Li2LuCl5 (space group I4/m, No. 87), (100) face, thickness t = 4.0 Å; PBE; ionisation energy 6.70 eV
In2SeS (space group Pmn2_1, No. 31), (100) face, thickness t = 6.1 Å; LDA; ionisation energy 5.42 eV
Mg2Zn2S3Se (space group P3m1, No. 156), (11-20) face, thickness t = 5.9 Å; PBEsol; ionisation energy 6.01 eV
SnGeTeSe, sheet; PBE (remark: doubtful); ionisation energy 4.17 eV
K2ClBr (space group R-3m, No. 166), (11-20) face, thickness t = 6.9 Å; PBE; ionisation energy 5.49 eV
SrPbCl4, (11-20) film, about 8 Å thick ({110} on the underlying cubic axes), with Ca for the outermost Pb; LDA; ionisation energy 6.10 eV
cristobalite-type GeO2 (space group P4_12_12, No. 92), (001) face, thickness t = 11.0 Å; PBE; ionisation energy 8.09 eV
GaAl3O6 (space group R-3, No. 148), (11-20) face, thickness t = 7.3 Å; PBEsol; ionisation energy 7.74 eV
Mg2Sn3O8 (space group C2/m), (100) surface, 4.9 Å film; PBE+D3(BJ); ionisation energy 6.05 eV
SiGeN2O (space group P21), (100) surface, 9.5 Å film; r²SCAN; ionisation energy 6.97 eV
HfSSe (space group P3m1, No. 156), sheet, 4 ML; PBE+D3(BJ); ionisation energy 5.69 eV
Sb2SeTe2 (space group R3m), sheet, 1 layer; PBE+D3(BJ) (remark: doubtful); ionisation energy 4.87 eV
chalcopyrite CdGeP2 (space group I-42d, No. 122), (110) face, thickness t = 8.1 Å; r²SCAN; ionisation energy 5.53 eV
KSbO2 (space group C2/c), (001) surface, 11.5 Å film; PBE+D3(BJ); ionisation energy 4.40 eV
WMo2S3Se3 (space group Cm), sheet, 2 layers; LDA (remark: doubtful); ionisation energy 5.14 eV
BiSbSeTe2 (space group R3m), sheet, 1 layer; PBE+D3 (remark: doubtful); ionisation energy 5.08 eV